Calculated properties

[DFT (r2SCAN)] Pd5Sc6Sn [Cmmm, No. 65]: unscreened plasma frequency = 4.15 eV, Fermi-surface rms average of vF = 4.42 ×10⁵ m/s, ρ0λ product = 13.6 ×10⁻¹⁶ Ω m², smallest principal plasma frequency = 3.90 eV, ħω_p (max) = 4.52 eV, best-axis ρλ = 12.2 ×10⁻¹⁶ Ω m²
[DFT (r2SCAN)] Ge3Li2Lu3 [Cmcm, No. 63]: unscreened plasma frequency = 1.89 eV, Fermi-surface rms average of vF = 3.35 ×10⁵ m/s, ρ0λ product = 48.9 ×10⁻¹⁶ Ω m², smallest principal plasma frequency = 1.33 eV, ħω_p (max) = 2.22 eV, best-axis ρλ = 36.0 ×10⁻¹⁶ Ω m²